| crystal | symmetry | method | bulk modulus K [GPa] |
|---|---|---|---|
| Ir4P4Y3 | Immm | r2SCAN | 175 |
| FeRh7 | Fm-3m | r2SCAN | 265 |
| Nb3V8Zr | P3m1 | r2SCAN | 182 |
| Fe4Pt5W | P4/mmm | r2SCAN | 231 |